Formula  Space group  Theory  Mean distance from the In site to its 5 nearest neighbours [Å]
In2Si2O7  C2/m  PBEsol  2.161